First-principles data

r2SCAN+rVV10 run on AgCd2GaTe4 [No. 121] finished: energy above hull = 6 meV/atom, cohesive energy = 2.76 eV/atom, density = 5.86 g/cm³, formation energy with spin-orbit coupling = -0.395 eV/atom
r2SCAN+rVV10 run on Rb2CeBr8 [No. 12] finished: energy above hull = 72 meV/atom, cohesive energy = 3.13 eV/atom, density = 3.56 g/cm³
DFT (r2SCAN) run on Ruddlesden-Popper Ca3Ti2O7 finished: energy above hull = 11 meV/atom, cohesive energy = 6.36 eV/atom, density = 3.81 g/cm³ [experiment: density = 3.75 g/cm³ (annealed at 1200 C)]
r2SCAN+rVV10 run on PaOBr [C2/m] finished: energy above hull = 11 meV/atom, cohesive energy = 6.39 eV/atom, density = 8.16 g/cm³, formation energy with spin-orbit coupling = -2.658 eV/atom